Calculated properties

With SevenNet-l3i5 (machine-learned potential), we obtain for tetragonal Y-Hf-Ir compound YHfIr2 in P4/mmm, No. 123 a shear modulus (VRH average) of 31.08 GPa, an E_Hill of 87.39 GPa, an elastic stiffness constant C11 of 183.8 GPa, an elastic stiffness constant C12 of 143.3 GPa, an elastic stiffness constant C13 of 129.8 GPa and an elastic stiffness constant C33 of 220.9 GPa.